Simulation summary

Tl2Mn3S6 in C2/m, No. 12; r²SCAN; magnetic moment per atom: 1.00 Bohr magnetons per atom
SrMgPt2Zn2 in P-3m1, No. 164; r²SCAN; imaginary part of the dielectric constant due to interband transitions at 0.5 eV: 52; imaginary part of the dielectric constant due to interband transitions at 0.75 eV: 50; imaginary part of the dielectric constant due to interband transitions at 1 eV: 39; imaginary part of the dielectric constant due to interband transitions at 1.25 eV: 22; imaginary part of the dielectric constant due to interband transitions at 1.5 eV: 11; imaginary part of the dielectric constant due to interband transitions at 2 eV: 11